{"formula": "Ga2SSe2 quintuple layer of α-In2Se3 type (Se-Ga-S-Ga-Se from the top)", "case": "relaxed from a polar start, tetrahedral metal below and octahedral metal above", "xc": "r²SCAN+rVV10", "remark": "not checked against measurements", "Ga-S bond length (4-coordinated Ga) [Å]": 2.20, "Ga-Se bond length (4-coordinated Ga) [Å]": 2.44, "Ga-Se bond length (6-coordinated Ga) [Å]": 2.49, "Ga-S bond length (6-coordinated Ga) [Å]": 2.63}